Calculated properties

Q: What does r2SCAN+SOC give for Hf3Zr3GeSi2 (P-62m)?
A: The near-Fermi-level density of states (DOS, window half-width ≈ 0.2 eV) is 0.502 states/eV per atom.

Q: What does MVS give for Cr2Fe (Fmmm)?
A: The near-Fermi-level density of states (DOS, window half-width ≈ 0.2 eV) is 0.711 states/eV per atom, the mean Fermi speed is 3.969 10⁵ m/s, the spin polarization ratio near the Fermi energy is 24.64 % and the largest atomic spin magnetic moment is 2.551 Bohr magnetons.

Q: What does r2SCAN meta-GGA give for YSc2InN (P4/mmm) ((100) plane strained biaxially by +1.5%)?
A: The near-Fermi-level density of states (DOS, window half-width ≈ 0.2 eV) is 0.497 states/eV per atom, the strain energy per atom is 5.556 meV/atom and the mean in-plane stress (negative in compression) is 3.115 GPa.

Q: What does WC+SOC give for AlAuB4 (P6/mmm) (P = 12 GPa)?
A: The near-Fermi-level density of states (DOS, window half-width ≈ 0.2 eV) is 0.124 states/eV per atom.

Q: What does r2SCAN+rVV10 give for Re8Ge (I4/mmm)?
A: The near-Fermi-level density of states (DOS, window half-width ≈ 0.2 eV) is 0.660 states/eV per atom.

Q: What does WC give for AgInSe2 (P3m1) (remark: doubtful: the average over energy may be far from the value at the Fermi level itself, and can even change the other way)?
A: The near-Fermi-level density of states (DOS, window half-width ≈ 0.2 eV) is 0.190 states/eV per atom.

Task: estimate the r2SCAN meta-GGA result for Mg2Zr2Mn (I4/mmm).
Answer: near-Fermi-level density of states (DOS, window half-width ≈ 0.2 eV) 0.667 states/eV per atom

Task: estimate the r2SCAN+rVV10 result for AlB2 (P6/mmm).
Answer: near-Fermi-level density of states (DOS, window half-width ≈ 0.2 eV) 0.115 states/eV per atom

Task: estimate the DFT-LDA result for SnSb3 (R-3m) (-2% uniaxial strain along [11-20]).
Answer: near-Fermi-level density of states (DOS, window half-width ≈ 0.2 eV) 0.317 states/eV per atom

Q: What does DFT (PBEsol) give for α-Ti (P63/mmc) (shear strain of +4.5% between the [0001] and [11-20] directions) (remark: doubtful: the average over energy may be far from the value at the Fermi level itself, and can even change the other way)?
A: The near-Fermi-level density of states (DOS, window half-width ≈ 0.2 eV) is 1.144 states/eV per atom.

Task: estimate the DFT (PBEsol) result for Hf2ZrVN4 (Pmmm).
Answer: near-Fermi-level density of states (DOS, window half-width ≈ 0.2 eV) 0.435 states/eV per atom, spin polarization ratio near the Fermi energy 16.97 %, G_VRH 159.5 GPa, VRH-averaged elastic modulus E 399.4 GPa, largest atomic spin magnetic moment 1.007 Bohr magnetons and ν_VRH 0.252

Q: What does rSCAN give for RuZrNbN2 (R3m) (ε_[0001] = -2%, uniaxial)?
A: The near-Fermi-level density of states (DOS, window half-width ≈ 0.2 eV) is 0.582 states/eV per atom.

Q: What does DFT-LDA give for FeTi2Ga2 (P4/mbm)?
A: The near-Fermi-level density of states (DOS, window half-width ≈ 0.2 eV) is 0.674 states/eV per atom, the spin polarization ratio near the Fermi energy is 0.68 % and the largest atomic spin magnetic moment is 1.429 Bohr magnetons.

Q: What does LAK give for Hf2VWC4 (C2/m)?
A: The near-Fermi-level density of states (DOS, window half-width ≈ 0.2 eV) is 0.349 states/eV per atom.

Task: estimate the vdW-DF2 result for Co2AlSi2 (P-3m1) (shear strain of +1.12% between the [1-100] and [11-20] directions).
Answer: near-Fermi-level density of states (DOS, window half-width ≈ 0.2 eV) 0.292 states/eV per atom

Q: What does N12 give for LiZr3O6 (Cm)?
A: The near-Fermi-level density of states (DOS, window half-width ≈ 0.2 eV) is 0.396 states/eV per atom.

Q: What does r2SCAN meta-GGA give for TaNb3As2P2 (C2)?
A: The near-Fermi-level density of states (DOS, window half-width ≈ 0.2 eV) is 0.137 states/eV per atom.

Task: estimate the DFT (PBEsol) result for HfNbCoSi2 (C2/m).
Answer: near-Fermi-level density of states (DOS, window half-width ≈ 0.2 eV) 0.588 states/eV per atom

Q: What does AM05 give for Ti2MoNi (Fm-3m)?
A: The near-Fermi-level density of states (DOS, window half-width ≈ 0.2 eV) is 0.533 states/eV per atom and the mean Fermi speed is 3.389 10⁵ m/s.

Task: estimate the r2SCAN meta-GGA result for RuWO5 (Amm2) ((100) plane strained biaxially by +0.75%).
Answer: near-Fermi-level density of states (DOS, window half-width ≈ 0.2 eV) 0.231 states/eV per atom, strain energy per atom 1.959 meV/atom and mean in-plane stress (negative in compression) 3.707 GPa

Q: What does WC give for BaV2PbO6 (P4/mmm)?
A: The near-Fermi-level density of states (DOS, window half-width ≈ 0.2 eV) is 0.353 states/eV per atom, the spin polarization ratio near the Fermi energy is 16.47 % and the largest atomic spin magnetic moment is 0.373 Bohr magnetons.

Q: What does HSE06 hybrid DFT give for In3As2Sb (P-3m1) (+2.4% [0001] uniaxial strain, lateral dimensions fixed)?
A: The near-Fermi-level density of states (DOS, window half-width ≈ 0.2 eV) is 0.357 states/eV per atom.

Q: What does HSE12s+SOC give for HfPt2Se5Te (P3m1) ((0001) plane strained biaxially by -0.75%)?
A: The near-Fermi-level density of states (DOS, window half-width ≈ 0.2 eV) is 0.071 states/eV per atom.

Q: What does DFT (PBEsol) give for MgY2Ag (Fm-3m)?
A: The near-Fermi-level density of states (DOS, window half-width ≈ 0.2 eV) is 1.185 states/eV per atom, the mean Fermi speed is 2.497 10⁵ m/s and the relative total energy (P4/mmm phase taken as zero) is 44.61 meV/atom.